Within r2SCAN on HSE06 geometries, Cuᵢ in sapphire (alumina) (charge +2, spin 1/2, about Ci symmetry, nucleus: O with 4 Al at 1.89 to 2.08 Å and 1 Cu at 2.06 Å, 2.06 Å from the atom with the most spin, mean of 2 alike) (remark: in a test radical the isotropic part was over 25% off the all-electron value) is found to have a ¹⁷O isotropic hyperfine coupling constant of 4.87 MHz and a ¹⁷O dipolar hyperfine coupling T (A∥ = a_iso + 2T) of -0.52 MHz.
The reaction O-H* + Hf(NMe2)4 → O-Hf(NMe2)3* + HNMe2 (Hf(NMe2)4 = tetrakis(dimethylamido)hafnium) at a full inhibitor layer of aniline (bound by aniline + OH* → C6H6N* + H2O; 2.7 per nm²) on OH-terminated amorphous TiO₂ (4.1 OH nm⁻²) (in-plane cell area 1.46 nm²) was studied in HSE06-D3(BJ)//r2SCAN+rVV10 (remark: not checked against measurements; one patch of a glass that a learned potential made), where its ETS − E(separated reactants) equals -1.22 eV, its activation barrier from the adsorbed state equals 1.06 eV and its increase in TS energy caused by the inhibitor, relative to the uninhibited surface, each at its best site equals 1.10 eV.
tetragonal (P42/nmc) HfO2 with In on 12.5% of the cation sites and compensating vacancies on 3.12% of the O sites (stress-free, one quasi-random Hf28In4O62 cell) was studied in r2SCAN+rVV10 (remark: the tetragonal cell is distorted, and is tetragonal only on average), where its average volume per cation equals 33.05 Å^3.
Within DD-r2SCAN, P_O in baddeleyite-type hafnium oxide (O site surrounded by 3 Hf atoms averaging 2.08 Å away, m_tot(q = +5) = 0 μB, m_tot(q = +4) = 1 μB, q = +4 not in its ground-state configuration) (remark: it has rearranged away from the named sites; one charge is never the lowest (negative U)) is found to have a (5+/4+) level relative to the valence band maximum of 3.45 eV and a (5+/4+) level's depth below the conduction band minimum of 3.13 eV.
gaseous Hf(OH)2⁻ (anion of: dihydroxohafnium) was studied in ωB97M-V//ωB97X-D3(BJ), where its lowest-energy spin multiplicity equals 2.
GaN (wurtzite), Ti content 12.5% of cation sites, compensating cation vacancies 4.17% of cation sites (σ = 0, Ga₄₀Ti₆N₄₈ SQS (one configuration), lowest path found for P reversal of 48 f.u., no constraint on the path) was studied in r²SCAN (remark: not checked against measurements), where its polarization reversal barrier equals 102.0 meV per formula unit.
Within RPBE + transition-state theory with r2SCAN vibrations, Al5 Mo1 in No. 167 (Al-rich by 0.2 at.%) (remark: the same calculation in r2SCAN missed its lab check on diffusion in compounds; a lower path may exist) is found to have an Ea of the formula-unit net-transport diffusivity (not tracer) at 300 °C, ∥ c of 4.32 eV, a log10 of the mass-transport (not tracer) diffusion coefficient of whole formula units in cm²/s at 100 °C along the c axis of -59.8, a log10 of the mass-transport (not tracer) diffusion coefficient of whole formula units in cm²/s at 300 °C along the c axis of -39.5 and a log10 of the mass-transport (not tracer) diffusion coefficient of whole formula units in cm²/s at 400 °C along the c axis of -33.8.
Hg1 Pd1 in No. 198 (relaxed using the r2SCAN functional) was studied in r2SCAN + SOC + Boltzmann transport with a constant mean free path (remark: the same calculation in r2SCAN missed its lab check), where its normal Hall coefficient at 295 K (low field, negative for n-type conduction) equals -1.57 ×10⁻¹⁰ m³/C.